According to r2SCAN, Rh6VO4(PO4)5 in Imm2 has a net spin moment of 0.00 μB per atom.
At the r2SCAN level, SrPbMgMoO6 in I-4 shows a net spin moment of 0.00 μB per atom.
According to r²SCANh, Ca5Ta4O15 in P-3c1 has a net spin moment of 0.00 μB per atom.
According to r2SCAN, Ti3N2S2 in R-3m has a net spin moment of 0.00 μB per atom.
At the r2SCAN level, Ta6B5S6 in P31m shows a net spin moment of 0.00 μB per atom.
According to r²SCAN+rVV10, InAl4P5 in I-4 has a net spin moment of 0.00 μB per atom.
According to r²SCAN+D4, Pt3AsTe in R-3m has a net spin moment of 0.00 μB per atom.
At the r²SCAN+rVV10 level, K2PtTe in P6_3/mmc shows a net spin moment of 0.00 μB per atom.
At the r²SCAN+U level, Ca2V2O7 in P2_1/c shows a net spin moment of 0.00 μB per atom.
According to r2SCAN, Ti5ReOs4 in R-3m has a net spin moment of 0.00 μB per atom.
According to optB86b-vdW, ScHf2B2N2 in R-3m has a net spin moment of 0.00 μB per atom.
According to r²SCAN+rVV10, Li3SmI6 in C2/m (remark: 4f moments left out) has a net spin moment of 0.00 μB per atom.
According to r2SCAN, CuAu-ordered GaAlN2 has a net spin moment of 0.00 μB per atom.
At the r²SCAN+rVV10 level, Sr3BiN in P6_3/mmc shows a net spin moment of 0.00 μB per atom.
At the r²SCAN+rVV10 level, Lu2AsTe in R-3m shows a net spin moment of 0.00 μB per atom.
At the HSE06 level, LaBiTh2O4 in P4/mmm shows a net spin moment of 0.00 μB per atom.
At the r²SCAN+rVV10 level, Cs3VTe4 in Cmc21 shows a net spin moment of 0.00 μB per atom.
According to r2SCAN, Nb6SnBi in Pm-3 has a net spin moment of 0.00 μB per atom.
According to r²SCAN+rVV10, Ti(TeO3)2 in P2_1 has a net spin moment of 0.00 μB per atom.
According to PBEsol, TcRuSi in I4mm has a net spin moment of 0.00 μB per atom.
According to r2SCAN, TaW2O7F2 in C2 has a net spin moment of 0.00 μB per atom.
At the r²SCAN+rVV10 level, Cd2ZnBe7Te10 in Pmm2 shows a net spin moment of 0.00 μB per atom.
According to r2SCAN, LiAl7 in Fm-3m has a net spin moment of 0.00 μB per atom.
At the r2SCAN level, SrNi2Si in R-3m shows a net spin moment of 0.00 μB per atom.
At the r2SCAN level, wurtzite BeO in P6_3mc shows a net spin moment of 0.00 μB per atom.
At the r²SCAN+D4 level, Nb2CSe2 in P-3m1 shows a net spin moment of 0.00 μB per atom.
At the r2SCAN level, MgNb2O4 in Pnnm shows a net spin moment of 0.00 μB per atom.
At the r2SCAN level, BaZn2O3 in Immm shows a net spin moment of 0.00 μB per atom.
At the r2SCAN level, BaIr4Be4 in P4_2/n shows a net spin moment of 0.00 μB per atom.
According to r2SCAN, Rb6BaSi8O20 in P4/mbm has a net spin moment of 0.00 μB per atom.
At the r²SCAN+rVV10 level, HgZn2 in Cmcm shows a net spin moment of 0.00 μB per atom.
According to r²SCAN+rVV10, YAl3(BO3)3(OH)3 in Cc has a net spin moment of 0.00 μB per atom.